Task: estimate the r²SCAN result for phosphorus at the aluminum position in alpha-alumina (electrically neutral).
Answer: distance between P and its 3 nearest O neighbours 1.72 Å, P–O bond-stretching stiffness for each of the 3 O atoms closest to P 7.2 eV/Å², 4th to 6th shortest P–O interatomic distance 2.40 Å and P–O stretching force constant for the 4th to 6th nearest O atoms 1.5 eV/Å²